{"compound": "amorphous Al2O3 with 7.2 OH per nm²", "system": "surface Al atom (bonded to 4 O, and to N of the adsorbate; 1.7 Å below the adsorbate-free surface's top heavy atom) beside intact adsorbed SiMe3(NMe2), coverage 0.90 per nm²", "method": "r2SCAN ΔSCF on r2SCAN+rVV10 geometries", "remark": "its lab check passed, but had no case like this; one small patch, and a learned potential made the glass; the surface is metastable, as it has a lower form", "ΔBE(Al 2p3/2) vs. the substrate peak [eV]": 0.71, "initial-state Al 2p3/2 chemical shift referenced to the substrate signal [eV]": 0.73, "relaxation contribution to the Al 2p3/2 chemical shift with respect to the substrate peak [eV]": -0.02}